Computed values

At the HSE06 level, oxygen vacancy near the a-SiO2/a-InGaZnO4 interface (model 2) (0.5 angstroms inside the InGaZnO4 (amorphous) from interface 2) (remark: one site in one model; one charge is only metastable; the defect moves or rebonds away from this site; a lower structure may be missing; this method missed its lab check) shows an E(+2/+1) − EV, with EV of amorphous InGaZnO4 of 4.69 eV.